Calculated properties

formula & case & theory & remark & ⁷¹Ga quadrupole coupling constant (C_Q) [MHz] & asymmetry parameter η of the electric field gradient tensor \\
\hline
a-InGaZnO$_4$ obtained at a quenching rate of 3 K ps⁻¹ & Ga atom (bonded to 4 O; 1.95 Å from the defect) at an O vacancy holding one H (charge +1; as H on metal; the missing O was bonded to 2 Ga and 1 Zn; nearest metals Ga at 1.8 Å, Ga at 2.0 Å, Zn at 2.7 Å, Zn at 2.9 Å and Zn at 3.2 Å) & DFT-r2SCAN & such values missed their lab check; a learned potential made the glass & 17.5 & 0.42 \\